Simulation summary

Task: estimate the scalar-relativistic r²SCAN result for the potassium–rubidium neutral-atom pair in isolation (lowest state found, V(r)/(Z_1Z_2e²/4πε_0r)) (remark: not checked against measurements).
Answer: screening function at r = 0.6 Å 0.0445, screening function at r = 0.7 Å 0.0327, screening function at r = 0.8 Å 0.0248, screening function at r = 0.9 Å 0.0188, screening function at r = 1 Å 0.0141 and screening function at r = 1.1 Å 0.0108

Q: What does scalar-relativistic r²SCAN give for an isolated pair of neutral Cl and Ir atoms (lowest electronic state found, the interaction energy over the bare nuclei's repulsion) (remark: not checked against measurements)?
A: The screening function at r = 0.3 Å is 0.121, the screening function at r = 0.35 Å is 0.0948, the screening function at r = 0.4 Å is 0.0749, the screening function at r = 0.45 Å is 0.0594, the screening function at r = 0.5 Å is 0.0476 and the screening function at r = 0.6 Å is 0.0316.

Q: What does scalar-relativistic r²SCAN give for an isolated pair of neutral Y and Ag atoms (lowest electronic state found, the interaction energy over the bare nuclei's repulsion) (remark: not checked against measurements)?
A: The screening function at r = 1.3 Å is 0.00259, the screening function at r = 1.4 Å is 0.00182, the screening function at r = 1.5 Å is 0.00127, the screening function at r = 1.6 Å is 0.000878, the screening function at r = 1.8 Å is 0.000391 and the screening function at r = 2 Å is 0.000123.

Task: estimate the scalar-relativistic r²SCAN result for an isolated pair of neutral K and Rh atoms (lowest electronic state found, the interaction energy over the bare nuclei's repulsion) (remark: not checked against measurements).
Answer: screening function at r = 1.2 Å 0.00425, screening function at r = 1.3 Å 0.00286, screening function at r = 1.4 Å 0.00187, screening function at r = 1.5 Å 0.00116, screening function at r = 1.6 Å 0.000674 and screening function at r = 1.8 Å 0.000149

Q: What does scalar-relativistic r²SCAN give for the beryllium–argon neutral-atom pair in isolation (lowest state found, V(r)/(Z_1Z_2e²/4πε_0r)) (remark: not checked against measurements)?
A: The screening function at r = 0.7 Å is 0.0663, the screening function at r = 0.8 Å is 0.0517, the screening function at r = 0.9 Å is 0.0388, the screening function at r = 1 Å is 0.0284, the screening function at r = 1.1 Å is 0.0205 and the screening function at r = 1.2 Å is 0.0148.

Task: estimate the scalar-relativistic r²SCAN result for the iridium–gold neutral-atom pair in isolation (lowest state found, V(r)/(Z_1Z_2e²/4πε_0r)) (remark: not checked against measurements; lacks spin-orbit coupling, which matters here).
Answer: screening function at r = 1.2 Å 0.00178, screening function at r = 1.3 Å 0.00123, screening function at r = 1.4 Å 0.000831, screening function at r = 1.5 Å 0.000551, screening function at r = 1.6 Å 0.000354 and screening function at r = 1.8 Å 0.000121

Task: estimate the scalar-relativistic r²SCAN result for an isolated pair of neutral Ar and Cs atoms (lowest electronic state found, the interaction energy over the bare nuclei's repulsion) (remark: not checked against measurements).
Answer: screening function at r = 1.2 Å 0.00802, screening function at r = 1.3 Å 0.00621, screening function at r = 1.4 Å 0.00487, screening function at r = 1.5 Å 0.00383, screening function at r = 1.6 Å 0.00301 and screening function at r = 1.8 Å 0.00185

Task: estimate the scalar-relativistic r²SCAN result for the beryllium–mercury neutral-atom pair in isolation (lowest state found, V(r)/(Z_1Z_2e²/4πε_0r)) (remark: not checked against measurements).
Answer: screening function at r = 0.15 Å 0.301, screening function at r = 0.2 Å 0.222, screening function at r = 0.25 Å 0.172, screening function at r = 0.3 Å 0.136, screening function at r = 0.35 Å 0.108 and screening function at r = 0.4 Å 0.0870

Task: estimate the scalar-relativistic r²SCAN result for the phosphorus–manganese neutral-atom pair in isolation (lowest state found, V(r)/(Z_1Z_2e²/4πε_0r)) (remark: not checked against measurements).
Answer: screening function at r = 1.1 Å 0.00771, screening function at r = 1.2 Å 0.00534, screening function at r = 1.3 Å 0.00359, screening function at r = 1.4 Å 0.00226, screening function at r = 1.5 Å 0.00128 and screening function at r = 1.6 Å 0.000547

Task: estimate the scalar-relativistic r²SCAN result for the neon–antimony neutral-atom pair in isolation (lowest state found, V(r)/(Z_1Z_2e²/4πε_0r)) (remark: not checked against measurements).
Answer: screening function at r = 1.1 Å 0.00845, screening function at r = 1.2 Å 0.00584, screening function at r = 1.3 Å 0.00408, screening function at r = 1.4 Å 0.00290, screening function at r = 1.5 Å 0.00211 and screening function at r = 1.6 Å 0.00158

Q: What does scalar-relativistic r²SCAN give for the zinc–molybdenum neutral-atom pair in isolation (lowest state found, V(r)/(Z_1Z_2e²/4πε_0r)) (remark: not checked against measurements)?
A: The screening function at r = 0.7 Å is 0.0224, the screening function at r = 0.8 Å is 0.0150, the screening function at r = 0.9 Å is 0.0104, the screening function at r = 1 Å is 0.00734, the screening function at r = 1.1 Å is 0.00521 and the screening function at r = 1.2 Å is 0.00371.

Task: estimate the scalar-relativistic r²SCAN result for the boron–carbon neutral-atom pair in isolation (lowest state found, V(r)/(Z_1Z_2e²/4πε_0r)) (remark: not checked against measurements).
Answer: screening function at r = 0.25 Å 0.292, screening function at r = 0.3 Å 0.233, screening function at r = 0.35 Å 0.189, screening function at r = 0.4 Å 0.155, screening function at r = 0.45 Å 0.130 and screening function at r = 0.5 Å 0.111

Task: estimate the scalar-relativistic r²SCAN result for the strontium–thallium neutral-atom pair in isolation (lowest state found, V(r)/(Z_1Z_2e²/4πε_0r)) (remark: not checked against measurements).
Answer: screening function at r = 0.8 Å 0.0127, screening function at r = 0.9 Å 0.00881 and screening function at r = 1 Å 0.00620

Q: What does scalar-relativistic r²SCAN give for the magnesium–strontium neutral-atom pair in isolation (lowest state found, V(r)/(Z_1Z_2e²/4πε_0r)) (remark: not checked against measurements)?
A: The screening function at r = 0.2 Å is 0.264, the screening function at r = 0.25 Å is 0.206, the screening function at r = 0.3 Å is 0.161, the screening function at r = 0.35 Å is 0.128, the screening function at r = 0.4 Å is 0.105 and the screening function at r = 0.45 Å is 0.0870.

Q: What does scalar-relativistic r²SCAN give for an isolated pair of neutral Ge and As atoms (lowest electronic state found, the interaction energy over the bare nuclei's repulsion) (remark: not checked against measurements)?
A: The screening function at r = 0.6 Å is 0.0369, the screening function at r = 0.7 Å is 0.0250, the screening function at r = 0.8 Å is 0.0160, the screening function at r = 0.9 Å is 0.0105, the screening function at r = 1 Å is 0.00712 and the screening function at r = 1.1 Å is 0.00489.

Task: estimate the scalar-relativistic r²SCAN result for the magnesium–cobalt neutral-atom pair in isolation (lowest state found, V(r)/(Z_1Z_2e²/4πε_0r)) (remark: not checked against measurements).
Answer: screening function at r = 0.45 Å 0.0845, screening function at r = 0.5 Å 0.0688, screening function at r = 0.6 Å 0.0475 and screening function at r = 0.7 Å 0.0340